Relaxed structures from a DFT study of W substituting for Al at the metastable form of the coincidence interface of RuAl(110) with O-terminated α-quartz SiO2(0001)

They can include metastable forms and reference structures, such as a clean host or a free molecule. Learned potentials proposed many of the starting structures, and made any amorphous part.

A periodic cell (Al65O72Ru66Si30W), relaxed in r2SCAN with the first 38 atoms held:
234
Lattice="0 8.4365 0 -14.9137 0 0 -0.3775 -0.368 24.6038" pbc="T T T"
Si -12.149 1.539 21.187
Si -7.109 1.477 21.15
Si -4.589 5.694 21.161
Si -9.642 5.775 21.164
Si -2.191 1.655 21.312
Si -14.53 5.957 21.252
O -5.841 2.028 22.003
O -3.254 6.054 22.018
O -13.243 0.809 22.143
O -10.845 1.827 22.109
O -10.687 4.999 22.146
O -5.65 5.104 22.238
O -13.221 6.101 22.187
O -8.434 6.204 22.179
O -8.008 0.705 22.294
O -0.905 1.721 22.322
O -3.345 1.263 22.426
O -0.666 5.483 22.448
Al -5.066 1.272 23.49
Al -14.29 1.354 23.508
Al -2.251 5.518 23.451
Ru -9.938 3.483 23.61
Ru -6.444 3.463 23.625
Al -11.145 5.762 23.739
Ru -9.379 7.643 23.668
Ru -12.75 7.711 23.694
Ru -3.587 7.673 23.72
Al -10.987 1.09 23.755
Al -8.199 1.656 23.828
Ru -0.695 3.489 23.822
Al -8.128 5.328 23.751
Al -14.022 5.457 23.793
Ru -6.732 7.784 23.785
Al -2.129 1.328 23.922
Ru -3.637 3.45 23.909
Al -5.231 5.747 23.873
Ru -0.716 7.587 23.914
Ru -12.616 3.34 23.998
Ru -6.239 1.72 1.111
Ru -12.246 1.82 1.06
Ru -3.238 5.915 1.117
Ru -9.243 5.962 1.141
Ru -0.341 6.012 1.149
Ru -9.26 1.732 1.188
Ru -0.243 1.708 1.207
Ru -3.334 1.762 1.194
Al -7.762 3.846 1.169
Ru -12.216 5.931 1.183
Ru -6.298 5.969 1.184
Al -10.74 8.055 1.16
Al -4.754 8.059 1.204
Al -1.743 3.822 1.297
Al -13.814 3.898 1.33
Al -10.636 3.879 1.317
Al -4.84 3.869 1.256
Al -13.654 8.066 1.268
Al -7.779 8.072 1.263
Al -1.852 8.11 1.284
Al -13.688 1.736 3.33
Al -10.765 1.75 3.309
Al -7.732 1.722 3.295
Al -4.808 1.749 3.316
Al -1.791 1.732 3.31
Ru -9.217 3.831 3.343
Ru -3.284 3.839 3.329
Ru -12.229 3.853 3.341
Ru -6.289 3.861 3.306
Al -10.717 5.949 3.306
Al -13.733 5.963 3.31
Al -7.796 5.978 3.299
Al -4.741 5.951 3.264
Al -1.796 5.963 3.307
Ru -12.21 8.061 3.312
Ru -9.273 8.081 3.31
Ru -6.253 8.06 3.315
Ru -3.296 8.073 3.316
Ru -0.291 8.068 3.33
Ru -0.311 3.843 3.375
Ru -3.293 1.745 5.423
Ru -0.293 1.734 5.43
Ru -9.255 1.759 5.445
Ru -6.26 1.75 5.444
Al -10.764 3.843 5.44
Al -7.727 3.85 5.439
Al -4.771 3.851 5.409
Ru -12.227 5.946 5.426
Ru -9.254 5.935 5.446
Ru -6.254 5.962 5.365
Ru -3.266 5.957 5.408
Ru -0.318 5.953 5.422
Al -13.719 8.058 5.443
Al -10.75 8.065 5.429
Al -7.778 8.073 5.401
Al -4.744 8.074 5.408
Al -1.797 8.073 5.424
Ru -12.234 1.737 5.461
Al -13.716 3.845 5.451
Al -1.802 3.841 5.473
Al -7.679 5.974 7.444
Al -4.764 5.967 7.42
Al -7.736 1.736 7.524
Al -1.807 1.753 7.485
Ru -3.323 3.851 7.55
Al -13.759 5.953 7.466
Al -10.75 5.966 7.529
Ru -9.286 8.056 7.536
Ru -6.206 8.091 7.464
Ru -3.258 8.071 7.545
Ru -0.342 8.055 7.544
Al -13.741 1.722 7.565
Al -10.772 1.725 7.551
Al -4.748 1.751 7.599
Ru -9.224 3.844 7.586
Ru -6.256 3.844 7.583
Ru -0.273 3.836 7.562
Al -1.797 5.948 7.585
Ru -12.249 8.039 7.576
Ru -12.196 3.856 7.656
Al -7.703 8.107 9.341
Al -1.809 3.97 9.497
Al -13.804 8.113 9.542
Ru -9.102 6.037 9.645
Ru -6.105 6.017 9.633
Al -4.713 8.179 9.602
Ru -9.301 1.726 9.688
Al -13.794 3.739 9.711
Al -4.817 3.785 9.712
W -10.633 3.932 9.745
Ru -7.769 3.965 9.67
Ru -12.397 5.93 9.719
Ru -3.436 5.959 9.684
Al -1.813 7.954 9.668
Al -10.88 8.053 9.688
Ru -12.254 1.711 9.789
Ru -6.297 1.732 9.791
Ru -0.444 1.726 9.779
Ru -3.144 1.774 9.801
Ru -0.195 5.933 9.811
Ru -10.719 5.956 11.504
Ru -6.819 8.193 11.538
Ru -9.13 8.001 11.558
Al -7.823 2.482 11.689
Ru -12.109 3.626 11.693
Al -1.896 5.725 11.687
Al -13.872 1.287 11.847
Al -4.664 1.631 11.802
Ru -10.705 1.71 11.835
Al -1.316 2.692 11.847
Al -7.135 5.626 11.871
Al -13.451 6.366 12.128
O -2.174 4.092 12.688
O -4.982 0.167 12.788
O -7.348 4.135 12.81
O -14.356 8.116 12.771
O -13.501 4.72 12.962
O -10.25 0.226 13.132
O -8.959 2.39 13.111
O -14.811 2.457 13.093
O -4.46 2.816 13.054
O -1.707 6.758 13.062
O -11.995 6.723 13.151
O -6.651 6.703 13.243
Si -3.382 3.703 13.793
Si -0.72 7.757 13.8
Si -13.988 3.581 14.005
Si -8.348 3.592 13.996
Si -5.826 7.895 13.983
Si -11.192 7.755 14.083
O -1.584 0.577 14.372
O -4.078 4.997 14.438
O -9.43 4.654 14.538
O -6.851 0.523 14.652
O -12.238 0.282 14.844
O -12.805 2.838 14.853
O -2.616 2.902 14.97
O -14.915 4.383 15.052
O -14.926 7.053 15.078
O -7.456 3.057 15.227
O -10.214 7.056 15.167
O -4.889 7.344 15.172
Si -2.015 1.554 15.597
Si -4.403 5.911 15.727
Si -12.221 1.609 15.755
Si -7.02 1.617 15.822
Si -9.57 5.712 15.768
Si -14.572 5.724 15.9
O -10.712 1.876 16.286
O -13.007 5.792 16.294
O -0.693 1.922 16.442
O -8.102 5.952 16.391
O -3.105 0.937 16.623
O -5.615 1.818 16.582
O -3.037 6.127 16.553
O -5.554 5.275 16.682
O -8.191 1.128 16.814
O -10.553 5.153 16.928
O -13.153 1.317 17.041
O -0.521 5.629 17.248
Si -9.649 1.418 17.437
Si -4.432 1.232 17.503
Si -12.017 5.476 17.535
Si -6.97 5.481 17.453
Si -14.638 1.475 17.643
Si -2.052 5.667 17.733
O -4.881 -0.155 18.185
O -10.084 0.035 18.151
O -7.401 4.104 18.193
O -2.457 4.198 18.242
O -15.175 0.089 18.272
O -12.556 4.179 18.328
O -9.557 2.614 18.519
O -6.859 6.638 18.577
O -11.989 6.731 18.554
O -4.165 2.299 18.691
O -14.611 2.594 18.808
O -2.107 6.725 18.952
Si -8.493 3.567 19.274
Si -5.913 7.724 19.296
Si -11.04 7.824 19.28
Si -3.407 3.543 19.361
Si -13.567 3.639 19.464
Si -1.123 7.886 19.477
O -6.786 0.488 19.916
O -11.915 0.582 19.909
O -4.421 4.648 19.934
O -9.243 4.832 19.921
O -14.426 4.847 20.102
O -2.065 0.554 20.165
O -7.823 2.755 20.483
O -10.224 7.124 20.48
O -5.103 7.074 20.516
O -12.736 2.944 20.647
O -2.501 3.065 20.62
O -15.021 7.334 20.599

A periodic cell (Al65O72Ru66Si30W), relaxed in r2SCAN with the first 38 atoms held:
234
Lattice="0 8.4365 0 -14.9137 0 0 -0.3775 -0.368 24.6038" pbc="T T T"
Si -12.149 1.539 21.187
Si -7.109 1.477 21.15
Si -4.589 5.694 21.161
Si -9.642 5.775 21.164
Si -2.191 1.655 21.312
Si -14.53 5.957 21.252
O -5.841 2.028 22.003
O -3.254 6.054 22.018
O -13.243 0.809 22.143
O -10.845 1.827 22.109
O -10.687 4.999 22.146
O -5.65 5.104 22.238
O -13.221 6.101 22.187
O -8.434 6.204 22.179
O -8.008 0.705 22.294
O -0.905 1.721 22.322
O -3.345 1.263 22.426
O -0.666 5.483 22.448
Al -5.066 1.272 23.49
Al -14.29 1.354 23.508
Al -2.251 5.518 23.451
Ru -9.938 3.483 23.61
Ru -6.444 3.463 23.625
Al -11.145 5.762 23.739
Ru -9.379 7.643 23.668
Ru -12.75 7.711 23.694
Ru -3.587 7.673 23.72
Al -10.987 1.09 23.755
Al -8.199 1.656 23.828
Ru -0.695 3.489 23.822
Al -8.128 5.328 23.751
Al -14.022 5.457 23.793
Ru -6.732 7.784 23.785
Al -2.129 1.328 23.922
Ru -3.637 3.45 23.909
Al -5.231 5.747 23.873
Ru -0.716 7.587 23.914
Ru -12.616 3.34 23.998
Ru -6.24 1.719 1.113
Ru -12.245 1.82 1.061
Ru -3.238 5.91 1.118
Ru -9.243 5.961 1.142
Ru -0.34 6.01 1.15
Ru -9.259 1.731 1.189
Ru -0.242 1.706 1.208
Ru -3.334 1.764 1.193
Al -7.762 3.845 1.172
Ru -12.215 5.929 1.184
Ru -6.297 5.968 1.185
Al -10.74 8.054 1.162
Al -4.75 8.058 1.202
Al -1.737 3.821 1.3
Al -13.813 3.896 1.335
Al -10.635 3.877 1.32
Al -4.843 3.868 1.258
Al -13.652 8.065 1.266
Al -7.779 8.07 1.262
Al -1.857 8.108 1.281
Al -13.684 1.733 3.329
Al -10.761 1.748 3.313
Al -7.731 1.72 3.299
Al -4.804 1.748 3.317
Al -1.793 1.731 3.308
Ru -3.281 3.839 3.324
Ru -6.294 3.859 3.312
Al -10.717 5.948 3.312
Al -4.744 5.948 3.271
Al -13.731 5.962 3.315
Al -7.791 5.977 3.302
Al -1.791 5.959 3.311
Ru -12.207 8.059 3.309
Ru -9.27 8.078 3.308
Ru -6.248 8.059 3.311
Ru -3.295 8.069 3.32
Ru -0.296 8.066 3.321
Ru -9.217 3.832 3.35
Ru -0.304 3.84 3.383
Ru -12.225 3.853 3.352
Ru -9.249 1.742 5.448
Ru -3.289 1.738 5.425
Ru -0.294 1.739 5.422
Ru -6.252 1.752 5.447
Al -4.758 3.851 5.396
Ru -9.25 5.945 5.449
Ru -0.312 5.945 5.431
Ru -12.226 5.956 5.44
Ru -6.256 5.953 5.378
Ru -3.261 5.958 5.41
Al -13.74 8.054 5.414
Al -10.742 8.061 5.421
Al -7.757 8.07 5.388
Al -4.75 8.068 5.414
Al -1.789 8.07 5.426
Ru -12.232 1.718 5.461
Al -13.692 3.843 5.479
Al -10.758 3.838 5.461
Al -7.746 3.844 5.461
Al -1.806 3.839 5.467
Al -4.751 5.973 7.424
Al -13.758 1.731 7.548
Al -7.73 1.728 7.518
Al -1.799 1.743 7.49
Al -10.756 1.753 7.541
Ru -3.318 3.845 7.546
Al -13.757 5.938 7.495
Al -10.741 5.914 7.531
Al -7.699 5.963 7.466
Ru -6.222 8.08 7.481
Ru -3.254 8.069 7.543
Ru -0.321 8.052 7.547
Al -4.742 1.735 7.598
Ru -9.208 3.839 7.611
Ru -6.224 3.842 7.565
Ru -0.291 3.835 7.556
Al -1.796 5.951 7.594
Ru -12.245 8.042 7.571
Ru -9.315 8.043 7.563
Ru -12.229 3.841 7.657
Al -7.725 8.036 9.363
Al -1.804 3.961 9.499
Ru -6.108 6.001 9.634
Al -13.781 8.067 9.559
Al -4.707 8.163 9.603
Ru -9.25 1.689 9.66
Al -13.827 3.773 9.716
Al -10.567 3.802 9.721
Al -4.792 3.777 9.71
Ru -7.67 3.955 9.652
Ru -12.288 5.915 9.733
Ru -9.176 5.96 9.729
Ru -3.43 5.953 9.694
W -10.834 8.041 9.697
Al -1.813 7.96 9.666
Ru -12.267 1.702 9.757
Ru -6.293 1.728 9.78
Ru -0.415 1.715 9.786
Ru -3.139 1.765 9.802
Ru -0.209 5.946 9.817
Ru -6.849 -0.157 11.536
Ru -10.673 5.831 11.613
Ru -9.155 8.049 11.618
Al -7.855 2.473 11.676
Ru -12.096 3.721 11.659
Al -1.876 5.73 11.694
Al -4.636 1.614 11.808
Ru -10.789 1.715 11.806
Al -1.293 2.696 11.845
Al -13.835 1.294 11.861
Al -7.087 5.644 11.885
Al -13.477 6.376 12.084
O -2.164 4.094 12.687
O -4.954 0.142 12.777
O -7.344 4.144 12.803
O -14.359 8.127 12.767
O -13.5 4.738 12.947
O -14.785 2.466 13.09
O -9.042 2.47 13.059
O -4.447 2.807 13.054
O -12.003 6.749 13.109
O -1.713 6.769 13.069
O -10.273 0.274 13.159
O -6.699 6.744 13.256
Si -3.377 3.71 13.788
Si -0.724 7.773 13.797
Si -13.972 3.598 13.998
Si -8.38 3.624 13.968
Si -5.826 7.914 13.975
Si -11.222 7.773 14.076
O -1.587 0.6 14.362
O -4.088 5.005 14.42
O -9.442 4.714 14.501
O -6.831 0.567 14.634
O -12.278 0.293 14.834
O -12.795 2.862 14.858
O -2.613 2.927 14.977
O -14.909 4.402 15.036
O -14.937 7.075 15.083
O -7.519 3.066 15.212
O -10.252 7.079 15.17
O -4.904 7.348 15.17
Si -2.024 1.569 15.594
Si -4.418 5.913 15.715
Si -12.232 1.617 15.752
Si -7.035 1.642 15.813
Si -9.588 5.738 15.759
Si -14.58 5.739 15.893
O -10.719 1.864 16.28
O -13.018 5.809 16.294
O -0.707 1.928 16.449
O -8.123 5.971 16.389
O -3.13 0.952 16.602
O -5.638 1.859 16.585
O -3.058 6.122 16.553
O -5.577 5.273 16.66
O -8.197 1.122 16.802
O -10.567 5.153 16.911
O -13.163 1.328 17.04
O -0.535 5.631 17.236
Si -9.653 1.413 17.431
Si -6.985 5.488 17.442
Si -4.452 1.248 17.491
Si -12.026 5.479 17.53
Si -14.647 1.478 17.645
Si -2.064 5.667 17.727
O -10.084 0.031 18.15
O -4.901 -0.142 18.168
O -7.416 4.109 18.18
O -2.46 4.198 18.241
O -15.182 0.089 18.269
O -12.567 4.179 18.318
O -9.56 2.611 18.511
O -6.861 6.637 18.572
O -11.988 6.728 18.555
O -4.169 2.3 18.69
O -14.618 2.592 18.815
O -2.114 6.727 18.946
Si -8.498 3.566 19.268
Si -5.916 7.725 19.29
Si -11.04 7.823 19.281
Si -3.409 3.542 19.36
Si -13.57 3.638 19.462
Si -1.127 7.884 19.474
O -6.789 0.483 19.92
O -11.915 0.58 19.91
O -4.423 4.645 19.937
O -9.246 4.829 19.922
O -14.424 4.847 20.102
O -2.068 0.551 20.167
O -7.82 2.753 20.474
O -10.222 7.124 20.48
O -5.096 7.072 20.502
O -12.732 2.943 20.641
O -2.5 3.064 20.618
O -15.024 7.331 20.595

A periodic cell (Al65O72Ru66Si30W), relaxed in r2SCAN with the first 38 atoms held:
234
Lattice="0 8.4365 0 -14.9137 0 0 -0.3775 -0.368 24.6038" pbc="T T T"
Si -12.149 1.539 21.187
Si -7.109 1.477 21.15
Si -4.589 5.694 21.161
Si -9.642 5.775 21.164
Si -2.191 1.655 21.312
Si -14.53 5.957 21.252
O -5.841 2.028 22.003
O -3.254 6.054 22.018
O -13.243 0.809 22.143
O -10.845 1.827 22.109
O -10.687 4.999 22.146
O -5.65 5.104 22.238
O -13.221 6.101 22.187
O -8.434 6.204 22.179
O -8.008 0.705 22.294
O -0.905 1.721 22.322
O -3.345 1.263 22.426
O -0.666 5.483 22.448
Al -5.066 1.272 23.49
Al -14.29 1.354 23.508
Al -2.251 5.518 23.451
Ru -9.938 3.483 23.61
Ru -6.444 3.463 23.625
Al -11.145 5.762 23.739
Ru -9.379 7.643 23.668
Ru -12.75 7.711 23.694
Ru -3.587 7.673 23.72
Al -10.987 1.09 23.755
Al -8.199 1.656 23.828
Ru -0.695 3.489 23.822
Al -8.128 5.328 23.751
Al -14.022 5.457 23.793
Ru -6.732 7.784 23.785
Al -2.129 1.328 23.922
Ru -3.637 3.45 23.909
Al -5.231 5.747 23.873
Ru -0.716 7.587 23.914
Ru -12.616 3.34 23.998
Ru -6.238 1.716 1.112
Ru -12.247 1.819 1.06
Ru -3.237 5.91 1.118
Ru -9.243 5.96 1.142
Ru -9.258 1.73 1.188
Ru -0.244 1.706 1.208
Ru -3.334 1.761 1.194
Al -7.759 3.845 1.165
Ru -12.217 5.928 1.183
Ru -6.296 5.968 1.185
Ru -0.341 6.009 1.151
Al -10.741 8.053 1.162
Al -4.749 8.056 1.206
Al -1.74 3.819 1.301
Al -13.815 3.896 1.332
Al -10.635 3.877 1.317
Al -4.845 3.867 1.256
Al -13.655 8.063 1.267
Al -7.779 8.069 1.261
Al -1.852 8.107 1.288
Al -13.689 1.732 3.33
Al -10.76 1.744 3.303
Al -7.73 1.715 3.296
Al -4.802 1.744 3.32
Al -1.796 1.73 3.312
Ru -12.227 3.849 3.341
Ru -9.209 3.829 3.339
Ru -3.291 3.837 3.32
Ru -6.294 3.856 3.314
Al -10.718 5.945 3.304
Al -4.743 5.948 3.269
Al -13.736 5.958 3.316
Al -7.788 5.976 3.297
Al -1.791 5.956 3.313
Ru -12.213 8.056 3.312
Ru -9.269 8.075 3.308
Ru -6.25 8.057 3.314
Ru -3.293 8.067 3.323
Ru -0.29 8.066 3.337
Ru -0.305 3.837 3.377
Ru -12.23 1.732 5.448
Ru -9.247 1.746 5.435
Ru -3.292 1.733 5.435
Ru -0.296 1.738 5.436
Ru -6.255 1.751 5.449
Al -10.743 3.834 5.426
Al -4.762 3.849 5.405
Al -1.828 3.836 5.441
Ru -12.227 5.935 5.43
Ru -9.249 5.934 5.432
Ru -6.256 5.95 5.376
Ru -0.313 5.94 5.444
Ru -3.265 5.958 5.412
Al -13.718 8.05 5.445
Al -10.747 8.056 5.42
Al -7.763 8.066 5.397
Al -4.749 8.066 5.413
Al -1.788 8.068 5.438
Al -13.697 3.839 5.462
Al -7.746 3.843 5.464
Al -4.756 5.966 7.434
Al -13.737 1.697 7.538
Al -10.751 1.724 7.539
Al -7.734 1.732 7.527
Al -1.808 1.734 7.509
Ru -3.313 3.848 7.548
Ru -0.297 3.837 7.543
Al -10.734 5.939 7.514
Al -13.741 5.959 7.504
Al -7.698 5.961 7.461
Ru -9.272 8.045 7.509
Ru -6.21 8.082 7.474
Al -4.745 1.744 7.609
Ru -9.241 3.835 7.6
Ru -6.241 3.841 7.576
Al -1.809 5.956 7.592
Ru -12.228 8.036 7.561
Ru -0.329 8.045 7.578
Ru -3.26 8.068 7.551
Ru -12.249 3.832 7.659
Al -7.733 8.048 9.35
Al -1.818 3.943 9.504
Ru -6.114 6.008 9.638
Al -13.733 8.048 9.557
Al -10.802 8.048 9.647
Al -4.71 8.153 9.609
Ru -9.266 1.688 9.667
W -13.782 3.795 9.716
Al -4.829 3.787 9.715
Ru -7.744 3.943 9.653
Ru -12.237 5.92 9.71
Ru -3.405 5.949 9.709
Ru -9.163 5.96 9.698
Al -1.847 7.991 9.677
Ru -12.248 1.674 9.753
Ru -6.287 1.705 9.798
Ru -0.353 1.731 9.77
Ru -3.151 1.785 9.82
Al -10.586 3.799 9.768
Ru -0.205 5.923 9.839
Ru -10.703 5.939 11.548
Ru -6.849 8.233 11.548
Ru -9.14 8.035 11.589
Al -7.846 2.461 11.679
Ru -12.176 3.661 11.67
Al -1.859 5.719 11.723
Al -4.636 1.63 11.822
Ru -10.772 1.699 11.785
Al -1.35 2.664 11.827
Al -13.835 1.336 11.886
Al -6.9 5.588 11.909
Al -13.497 6.358 12.084
O -2.181 4.092 12.686
O -4.953 0.162 12.792
O -7.308 4.123 12.805
O -14.369 8.154 12.775
O -13.499 4.751 12.988
O -10.273 0.271 13.125
O -14.847 2.475 13.101
O -9.012 2.459 13.074
O -4.474 2.827 13.071
O -12.013 6.767 13.095
O -1.707 6.768 13.087
O -6.633 6.718 13.27
Si -3.387 3.718 13.797
Si -0.722 7.785 13.808
Si -14.01 3.596 14.002
Si -8.353 3.621 13.972
Si -5.805 7.92 13.992
Si -11.221 7.782 14.06
O -1.603 0.598 14.374
O -4.088 5.021 14.426
O -9.414 4.716 14.494
O -6.837 0.551 14.644
O -12.266 0.302 14.827
O -12.836 2.853 14.866
O -2.627 2.93 14.986
O -14.937 4.41 15.045
O -14.933 7.088 15.095
O -10.243 7.08 15.144
O -7.495 3.069 15.22
O -4.881 7.369 15.191
Si -2.029 1.574 15.601
Si -9.581 5.743 15.747
Si -4.41 5.923 15.726
Si -12.244 1.619 15.753
Si -7.036 1.636 15.818
Si -14.584 5.744 15.897
O -10.734 1.879 16.284
O -13.019 5.804 16.289
O -8.121 5.981 16.39
O -0.709 1.933 16.451
O -3.126 0.956 16.618
O -5.64 1.842 16.595
O -3.047 6.119 16.561
O -5.574 5.285 16.664
O -8.21 1.128 16.796
O -10.565 5.16 16.895
O -13.168 1.31 17.041
O -0.526 5.638 17.25
Si -9.664 1.421 17.429
Si -6.986 5.493 17.443
Si -4.45 1.244 17.502
Si -12.023 5.478 17.522
Si -14.65 1.476 17.646
Si -2.056 5.664 17.737
O -10.092 0.037 18.146
O -4.893 -0.148 18.179
O -7.417 4.112 18.178
O -2.455 4.193 18.244
O -15.19 0.09 18.272
O -12.559 4.179 18.316
O -9.563 2.615 18.513
O -6.864 6.639 18.576
O -11.985 6.726 18.55
O -4.175 2.302 18.698
O -14.613 2.593 18.813
O -2.115 6.721 18.958
Si -8.497 3.568 19.267
Si -5.916 7.724 19.295
Si -11.042 7.822 19.278
Si -3.408 3.542 19.363
Si -13.565 3.64 19.459
Si -1.13 7.883 19.478
O -6.79 0.484 19.919
O -11.917 0.577 19.912
O -4.421 4.649 19.935
O -9.245 4.829 19.923
O -14.42 4.848 20.101
O -2.071 0.551 20.168
O -7.818 2.754 20.472
O -10.221 7.124 20.477
O -5.102 7.073 20.511
O -12.729 2.944 20.64
O -2.501 3.065 20.622
O -15.024 7.333 20.598

A periodic cell (Al65O72Ru66Si30W), relaxed in r2SCAN with the first 38 atoms held:
234
Lattice="0 8.4365 0 -14.9137 0 0 -0.3775 -0.368 24.6038" pbc="T T T"
Si -12.149 1.539 21.187
Si -7.109 1.477 21.15
Si -4.589 5.694 21.161
Si -9.642 5.775 21.164
Si -2.191 1.655 21.312
Si -14.53 5.957 21.252
O -5.841 2.028 22.003
O -3.254 6.054 22.018
O -13.243 0.809 22.143
O -10.845 1.827 22.109
O -10.687 4.999 22.146
O -5.65 5.104 22.238
O -13.221 6.101 22.187
O -8.434 6.204 22.179
O -8.008 0.705 22.294
O -0.905 1.721 22.322
O -3.345 1.263 22.426
O -0.666 5.483 22.448
Al -5.066 1.272 23.49
Al -14.29 1.354 23.508
Al -2.251 5.518 23.451
Ru -9.938 3.483 23.61
Ru -6.444 3.463 23.625
Al -11.145 5.762 23.739
Ru -9.379 7.643 23.668
Ru -12.75 7.711 23.694
Ru -3.587 7.673 23.72
Al -10.987 1.09 23.755
Al -8.199 1.656 23.828
Ru -0.695 3.489 23.822
Al -8.128 5.328 23.751
Al -14.022 5.457 23.793
Ru -6.732 7.784 23.785
Al -2.129 1.328 23.922
Ru -3.637 3.45 23.909
Al -5.231 5.747 23.873
Ru -0.716 7.587 23.914
Ru -12.616 3.34 23.998
Ru -6.239 1.722 1.114
Ru -12.246 1.82 1.059
Ru -3.236 5.911 1.117
Ru -9.243 5.961 1.143
Ru -9.259 1.731 1.189
Ru -0.243 1.706 1.207
Ru -3.334 1.764 1.193
Al -7.763 3.846 1.168
Ru -12.216 5.929 1.184
Ru -6.297 5.966 1.185
Ru -0.341 6.012 1.15
Al -10.74 8.054 1.158
Al -4.755 8.059 1.199
Al -1.737 3.821 1.305
Al -13.815 3.897 1.334
Al -10.635 3.878 1.321
Al -4.841 3.869 1.259
Al -13.653 8.064 1.266
Al -7.773 8.071 1.258
Al -1.853 8.109 1.284
Al -13.689 1.732 3.333
Al -10.761 1.746 3.307
Al -7.728 1.718 3.297
Al -4.803 1.749 3.32
Al -1.792 1.731 3.313
Ru -9.214 3.83 3.348
Ru -3.284 3.838 3.327
Ru -6.296 3.858 3.311
Al -10.718 5.946 3.309
Al -4.744 5.946 3.271
Al -13.732 5.96 3.322
Al -7.788 5.975 3.3
Al -1.789 5.957 3.317
Ru -12.207 8.058 3.303
Ru -9.261 8.077 3.298
Ru -6.249 8.058 3.317
Ru -3.305 8.068 3.308
Ru -0.29 8.065 3.324
Ru -0.301 3.839 3.387
Ru -12.227 3.851 3.35
Ru -3.291 1.745 5.431
Ru -0.294 1.721 5.443
Ru -9.245 1.753 5.437
Al -4.769 3.852 5.397
Ru -9.247 5.932 5.438
Ru -12.223 5.958 5.443
Ru -6.257 5.957 5.38
Ru -3.265 5.953 5.411
Al -13.717 8.051 5.417
Al -10.719 8.06 5.389
Al -7.771 8.069 5.404
Al -4.741 8.07 5.419
Al -1.82 8.071 5.382
Ru -12.229 1.711 5.456
Ru -6.254 1.75 5.45
Al -13.696 3.841 5.476
Al -10.765 3.837 5.45
Al -7.736 3.845 5.46
Al -1.8 3.839 5.473
Ru -0.311 5.959 5.454
Al -4.755 5.981 7.431
Al -10.748 1.743 7.545
Al -7.731 1.725 7.527
Al -13.731 1.761 7.542
Al -1.815 1.767 7.506
Ru -3.341 3.846 7.545
Al -13.73 5.903 7.51
Al -10.728 5.922 7.53
Al -7.704 5.97 7.471
Ru -9.306 8.048 7.526
Ru -6.211 8.083 7.476
Al -4.743 1.73 7.607
Ru -12.213 3.836 7.645
Ru -9.211 3.832 7.587
Ru -6.236 3.842 7.581
Ru -0.293 3.837 7.575
Al -1.815 5.928 7.59
Ru -12.242 8.043 7.572
Ru -0.331 8.05 7.555
Ru -3.217 8.071 7.557
Al -7.736 8.053 9.353
Al -1.857 3.942 9.494
W -13.79 8.037 9.528
Ru -7.733 3.949 9.648
Ru -6.118 6.012 9.631
Al -4.712 8.157 9.61
Ru -9.268 1.678 9.677
Al -13.763 3.795 9.706
Al -10.556 3.791 9.71
Al -4.821 3.793 9.729
Ru -12.234 5.916 9.748
Ru -9.176 5.968 9.729
Ru -3.419 5.967 9.7
Al -10.838 8.044 9.702
Al -1.818 7.99 9.73
Ru -12.274 1.692 9.808
Ru -6.284 1.714 9.796
Ru -0.376 1.723 9.761
Ru -3.157 1.777 9.828
Ru -0.251 5.926 9.809
Ru -6.835 8.24 11.543
Ru -10.659 5.823 11.62
Ru -9.139 8.025 11.591
Al -7.825 2.473 11.679
Ru -12.031 3.735 11.697
Al -1.896 5.713 11.717
Al -4.633 1.628 11.829
Ru -10.732 1.763 11.804
Al -1.396 2.662 11.809
Al -13.893 1.289 11.878
Al -7.058 5.638 11.882
Al -13.472 6.392 12.075
O -2.197 4.088 12.694
O -4.944 0.156 12.795
O -7.33 4.146 12.795
O -14.373 8.13 12.797
O -13.525 4.746 12.922
O -10.27 0.273 13.115
O -8.972 2.429 13.093
O -14.827 2.471 13.058
O -4.491 2.822 13.084
O -11.998 6.747 13.108
O -1.722 6.763 13.081
O -6.655 6.731 13.254
Si -3.403 3.712 13.805
Si -0.739 7.766 13.82
Si -14.003 3.601 13.965
Si -8.342 3.62 13.977
Si -5.814 7.917 13.987
Si -11.203 7.778 14.055
O -1.599 0.596 14.377
O -4.092 5.017 14.438
O -9.419 4.699 14.504
O -6.834 0.561 14.639
O -12.255 0.296 14.819
O -12.824 2.85 14.818
O -2.635 2.921 14.987
O -14.925 4.401 15.02
O -14.952 7.071 15.105
O -10.226 7.08 15.143
O -7.468 3.083 15.22
O -4.9 7.359 15.191
Si -2.036 1.569 15.605
Si -12.242 1.625 15.729
Si -9.575 5.74 15.749
Si -4.414 5.923 15.734
Si -7.031 1.642 15.815
Si -14.585 5.725 15.895
O -10.736 1.89 16.274
O -13.02 5.792 16.286
O -8.114 5.974 16.389
O -0.722 1.939 16.459
O -3.131 0.944 16.619
O -5.641 1.839 16.603
O -3.047 6.129 16.561
O -5.568 5.281 16.682
O -8.216 1.139 16.784
O -10.563 5.166 16.899
O -13.175 1.329 17.013
O -0.529 5.604 17.244
Si -9.668 1.427 17.421
Si -6.985 5.489 17.45
Si -4.452 1.236 17.507
Si -12.023 5.48 17.523
Si -14.649 1.481 17.64
Si -2.057 5.66 17.735
O -10.096 0.042 18.136
O -4.896 -0.157 18.18
O -7.419 4.107 18.18
O -2.469 4.192 18.242
O -15.176 0.09 18.269
O -12.554 4.182 18.321
O -9.568 2.616 18.51
O -11.99 6.733 18.544
O -6.871 6.635 18.584
O -4.173 2.291 18.704
O -14.606 2.593 18.812
O -2.101 6.72 18.952
Si -8.501 3.565 19.268
Si -5.92 7.72 19.297
Si -11.041 7.825 19.273
Si -3.414 3.539 19.365
Si -13.562 3.641 19.461
Si -1.121 7.885 19.475
O -6.791 0.484 19.919
O -11.916 0.58 19.91
O -4.426 4.646 19.937
O -9.247 4.826 19.924
O -14.42 4.848 20.1
O -2.064 0.553 20.165
O -7.822 2.751 20.473
O -10.22 7.122 20.47
O -5.102 7.073 20.512
O -12.729 2.945 20.643
O -2.502 3.065 20.622
O -15.019 7.334 20.598
